First-principles data

Formula; Case; Theory; Remark; Result
adsorbed Al(CH3)ClI on the Al-terminated ZrAl3(110) slab in the D0₂₃ structure; -; detailed balance with unit sticking on optB88-vdW//rev-vdW-DF2; "the same calculation in rev-vdW-DF2 missed its lab check on binding energies; some starts fell apart, so it may be short-lived"; "log10 of the desorption rate constant in s⁻¹ (200 °C) -3.1; log10 of the desorption rate constant in s⁻¹ (300 °C) 0.5; log10 of the desorption rate constant in s⁻¹ (400 °C) 2.9"
Al(CH3CH(CH2)CH3)2(Me-amd) adsorbed on Al-terminated θ-CuAl2(001); Me-amd: N,N'-dimethylacetamidinate; detailed balance with unit sticking on r2SCAN+rVV10//rev-vdW-DF2; the same calculation in rev-vdW-DF2 missed its lab check on binding energies; log10 of the desorption rate constant in s⁻¹ (200 °C) -0.2
surface-bound Al(C2H5)3 on aluminum-terminated NiAl(100); -; detailed balance with unit sticking on r2SCAN+rVV10//rev-vdW-DF2; "the same calculation in rev-vdW-DF2 missed its lab check on binding energies; some starts fell apart, so it may be short-lived"; "log10 of the desorption rate constant in s⁻¹ (200 °C) 0.8; log10 of the desorption rate constant in s⁻¹ (300 °C) 3.9; log10 of the desorption rate constant in s⁻¹ (400 °C) 6.0"
adsorbed atomic F on Al-terminated Ni2Al3(10-11); -; detailed balance with unit sticking on r2SCAN+rVV10//rev-vdW-DF2; the same calculation in rev-vdW-DF2 missed its lab check on binding energies; "log10 of the desorption rate constant in s⁻¹ (200 °C) -47.7; log10 of the desorption rate constant in s⁻¹ (300 °C) -36.9; log10 of the desorption rate constant in s⁻¹ (400 °C) -29.2"
adsorbed Al(CH3CH(CH2)CH3)2Cl on the Al–Ru-terminated (110) surface of RuAl; -; detailed balance with unit sticking on rev-vdW-DF2; this method missed its lab check on binding energies; "log10 of the desorption rate constant in s⁻¹ (200 °C) -8.0; log10 of the desorption rate constant in s⁻¹ (300 °C) -3.2; log10 of the desorption rate constant in s⁻¹ (400 °C) 0.2"
Al(CH3CH(CH2)CH3)3 adsorbed on Al/Cu-terminated η2-CuAl(001) (axes b < c < a); -; detailed balance with unit sticking on optB88-vdW//rev-vdW-DF2; "the same calculation in rev-vdW-DF2 missed its lab check on binding energies; a pose with a barely broken bond is lower; some starts fell apart, so it may be short-lived"; "log10 of the desorption rate constant in s⁻¹ (200 °C) 1.2; log10 of the desorption rate constant in s⁻¹ (300 °C) 4.3; log10 of the desorption rate constant in s⁻¹ (400 °C) 6.4"